With DFT-r2SCAN, we obtain for trigonal Ta<sub>2</sub>TiWC<sub>2</sub> in P3m1, No. 156 (remark: doubtful) a resistivity ρ at 300 K of 45.9 μΩ-cm. With M06-SX, we obtain for trigonal NaAgPtBr<sub>6</sub> in P312, No. 149 a calculated smallest valence-to-conduction band gap at the same k-point of 2.429 eV. With DFT-PBEsol, we obtain for monoclinic Na<sub>4</sub>Ni<sub>3</sub>Pd<sub>3</sub> in Cm, No. 8 a cell volume per atom of 18.5 Å³ per atom. Calculations on cubic BeZn<sub>3</sub>Te<sub>4</sub> in P-43m, No. 215 with PBEsol+U+D3(BJ)-ATM yield a static dielectric constant of 10.3. With PBE0, we obtain for cubic Cs<sub>2</sub>AgRhF<sub>6</sub> in Fm-3m, No. 225 a calculated band gap E<sub>g</sub> of 4.33 eV. Calculations on Pb₂SnSTeSe in Imm2, #44 with DFT-r2SCAN yield a formation enthalpy of -0.50 eV per atom. With DFT-PBEsol, we obtain for hexagonal La<sub>2</sub>Cu<sub>2</sub>SbP in P-6m2, No. 187 a N(E) within ~0.2 eV of E<sub>F</sub> of 0.831 states/eV per atom, an arithmetic mean of the Voigt and Reuss shear moduli of 52.24 GPa, a Young's modulus (Voigt–Reuss–Hill average) of 131.9 GPa, an orientationally averaged unscreened plasma frequency of 3.128 eV, an intraband plasma energy for polarisation parallel to the basal plane of 3.574 eV and a Drude plasma frequency for light polarized along c of 1.950 eV. With DFT-PBEsol, we obtain for HfTa2 in P-6m2 an ab-plane ρ × λ of 7.305 10⁻¹⁶ Ω m² and a c-axis resistivity scaling figure of merit (ρ<sub>0λ</sub>) of 11.46 10⁻¹⁶ Ω m². Calculations on orthorhombic CaSe<sub>3</sub> in Aea2, No. 41 with DFT-PBEsol yield a formation enthalpy of -0.90 eV per atom. Calculations on CaIrNiSi2 in I-4m2 with PET-OMat-S (machine-learned potential) yield a compression modulus of 119 GPa. Calculations on cubic Hf<sub>3</sub>TaAs in Pm-3m, No. 221 with vdW-DF yield a N(E) within ~0.2 eV of E<sub>F</sub> of 0.781 states/eV per atom. Calculations on hexagonal InGaO<sub>3</sub> with DFT-PBEsol yield a static dielectric constant of 12.8. Calculations on SrCaPt3Zn in R3m (at 15 GPa) with DFT-r2SCAN (remark: without LO-TO splitting) yield a maximum zone-center phonon frequency (no LO-TO splitting) of 282 cm^-1. Calculations on orthorhombic ScGaAlN<sub>3</sub> in Imm2, No. 44 (+1.5% uniaxial strain along [010]) with SCAN+rVV10 yield a cell volume per atom of 9.8 Å³ per atom. Calculations on trigonal AlSCl in P3m1, No. 156 (+1% uniaxial strain along [1-100]) with r2SCAN+D3(BJ) yield a lowest zone-center optical phonon frequency (negative if imaginary) of 79.02 cm^-1. With DFT-PBEsol, we obtain for double perovskite Cs<sub>2</sub>LiLuCl<sub>6</sub> a formation enthalpy of -2.18 eV per atom.